Computed values

According to scalar-relativistic LDA, an isolated pair of neutral I and Ta atoms (lowest electronic state found, spin-unrestricted) (remark: unlike r2SCAN's) has a net number of unpaired spins at a separation of 2.4 Å of 2.

According to scalar-relativistic CCSD(T), a pair of neutral Mn and Mo atoms in vacuum (lowest electronic state found, spin-unrestricted) (remark: unlike r2SCAN's) has a net number of unpaired spins at a separation of 0.5 Å of 3.